1. Ba2 Co1 F6 [No. 139]: r²SCAN+U largest on-site spin moment (sphere-integrated) 2.59 μB
2. Li1 O2 Rb5 Te1 [No. 123]: r²SCAN+rVV10 calculated E_g (direct) 1.02 eV, calculated E_g (with SOC) 1.02 eV
3. M-type hexaferrite LaFe12O19: r²SCAN+U principal component of the electric field gradient at the lanthanum site -15.0 ×10²¹ V/m², EFG asymmetry parameter η at the La site 0.00, La quadrupolar coupling constant C_Q (absolute value) 74.8 MHz, highest nuclear quadrupole resonance frequency of lanthanum 16.0 MHz
4. CaSO4 [Pmn21]: DFT (r2SCAN) effective hole mass parallel to b 1.6 m₀, effective mass of holes in the a direction 6.9 m₀, effective mass of holes in the c direction 12 m₀
5. Ca3 Fe1 Li1 O6 [No. 167]: r²SCAN+U volume per atom 11.3 Å^3/atom
6. Al3 Cu2 Pd1 Sc2 Zr1 [No. 38]: DFT (r2SCAN) ε_1 at 633 nm -0.49, imaginary part of the dielectric function at 633 nm 18
7. F9 K3 Li1 Zn2 [No. 164]: DFT (r2SCAN) small-sphere absorption in water over the 400–700 nm range 2.1 μm²/μm³, small-sphere absorption in water over the 700–1350 nm range 17 μm²/μm³
8. Hf1 Ir3 Sc2 [No. 65]: DFT (r2SCAN) heat of formation -1.09 eV atom⁻¹
9. Er1 F1 S1 [No. 129]: r²SCAN shifted to the HSE06 gap n_∞ 2.31, high-frequency dielectric constant 5.35, index of refraction at 589 nm 2.42, birefringence Δn at long wavelengths 0.189, Δn(589 nm) 0.243, direct absorption onset at α = 1 μm⁻¹ 2.68 eV
10. Cd1 K2 S4 U1 [No. 10]: r²SCAN+rVV10 magnetisation μ_0M 0.12 T
11. Fe2Ni2Ir [C2/m]: DFT (r2SCAN) interband contribution to ε_2 at 0.5 eV 64, interband contribution to ε_2 at 0.75 eV 51, interband contribution to ε_2 at 1 eV 49, interband contribution to ε_2 at 1.25 eV 43, interband contribution to ε_2 at 1.5 eV 45, interband contribution to ε_2 at 2 eV 30
12. DyZnGa [P63/mmc]: DFT (r2SCAN) small-sphere absorption in water over the 400–700 nm range 20 μm²/μm³, small-sphere absorption in water over the 700–1350 nm range 6.2 μm²/μm³
13. Br1 Hg2 I1 [No. 107]: r²SCAN+rVV10 shifted to the HSE06 gap ordinary index n_o at 589 nm (E ⊥ c) 2.42, index of refraction along c at a wavelength of 589 nm 3.56
14. Ag1 Cl6 K3 Tl2 [No. 12]: r²SCAN+rVV10 conduction-band effective mass along a 0.50 m₀, m_e*[010] 0.52 m₀, electron effective mass perpendicular to the ab plane 1.7 m₀
15. Ti3Ru4Si [R-3m]: hybrid DFT (HSE06) calculated E_g (direct) 0.48 eV, calculated E_g (with SOC) 0.42 eV, calculated SOC-corrected minimum direct gap 0.42 eV
16. Ag1 In4 Mg1 Se8 [No. 160]: r²SCAN+rVV10 reflectance (λ = 450 nm) 25 %, reflectance (λ = 550 nm) 23 %, reflectance (λ = 633 nm) 22 %, reflectance (λ = 650 nm) 22 %